Crystal  Symmetry  Theory  Lowest photon energy with direct absorption coefficient α_dir ≥ 1 μm⁻¹ [eV]  Computed absorption edge offset above Eg [eV]  Lowest photon energy with direct absorption coefficient α_dir ≥ 10 μm⁻¹ [eV]  α_direct at λ = 589 nm [per μm]  Ideal solar cell efficiency η (thickness L = 0.5 μm, direct absorption) [%]
La3O4Br  Cmcm  r2SCAN shifted to the HSE06 gap  5.77  0.47  6.19  0.00  0.0
MnGaAlSe4  #82  r2SCAN+rVV10 shifted to the HSE06 gap  3.05  0.08  3.49  0.00  4.0
C6H16I4N2Pb  P21/c  r2SCAN+rVV10 shifted to the HSE06 gap  2.90  0.00  3.36  0.00  5.8
AgTa2F12  #2  r2SCAN+rVV10 shifted to the HSE06 gap  3.25  0.04  4.85  0.00  0.4
PbTaNbO6  #163  r2SCAN shifted to the HSE06 gap + SOC  3.85  0.51  4.45  0.00  0.4
FeInO2Cl2  #25  r2SCAN+U+rVV10 shifted to the HSE06 gap  3.49  0.06  3.70  0.00  1.3
C4H6N7NaO2  #14  r2SCAN+rVV10 shifted to the HSE06 gap  5.15  0.12  5.17  0.00  0.0
YBO3  Pnma  r2SCAN shifted to the HSE06 gap  7.27  0.60  7.65  0.00  0.0
NaLiSc2F8  #65  r2SCAN shifted to the HSE06 gap  8.71  0.25  9.20  0.00  0.0
C20H18F8I2N4O2  #2  r2SCAN+rVV10 shifted to the HSE06 gap  4.78  0.04  4.97  0.00  0.0
Ca5GeBr12  #12  r2SCAN+rVV10 shifted to the HSE06 gap  4.49  0.00  4.78  0.00  0.0
BaMg2Ga2N4  #8  r2SCAN shifted to the HSE06 gap  3.17  0.02  3.68  0.00  3.0